| Crystal | Case | Method | Remark | net growth per cycle (GPC) of Ru at 100 °C [atoms/nm²] | net growth per cycle (GPC) of Ru at 200 °C [atoms/nm²] | net growth per cycle (GPC) of Ru at 300 °C [atoms/nm²] | net growth per cycle (GPC) of Ru at 400 °C [atoms/nm²] |
|---|---|---|---|---|---|---|---|
| thermal ALD of Ru on Ru(10-11) from Ru(tmm)(CO)3, then O2, then H2 | doses: 10 Pa for 2 s then 100 Pa for 10 s then 100 Pa for 10 s, with 5 s purges, tmm: trimethylenemethane | a mean-field microkinetic model on rev-vdW-DF2 (worse than guessing on published processes) | this model missed its lab check; the model has no sink for the precursor's carbon, so any that stays limits growth; saturation is unsure, as dense layers rebuild the surface; self-limited growth | 2.1 | 3.6 | 4.0 | 4.3 |